a-InGaZnO4 (low density, 5.53 g/cc), hydroxyl's O at interstitial H (charge +1)
functional: HSE06 ΔSCF on r2SCAN geometries
remark: a learned potential made the glass; some sites aren't minima in HSE06; some sites include a lasting rearrangement of the glass
scatter (1σ) of the core-level O 1s binding-energy shift (over 32 sites): 0.46 eV

amorphous In-Zn oxide (In:Zn = 2:1), hydroxyl's O at interstitial H (charge -1; with two electrons trapped on metals)
functional: r2SCAN ΔSCF
remark: a learned potential made the glass; most sites may ionize in a larger cell; some sites aren't minima in HSE06; most sites include a lasting rearrangement of the glass; most sites are probably less stable than at charge +1
scatter (1σ) of the core-level O 1s binding-energy shift (over 8 sites): 0.32 eV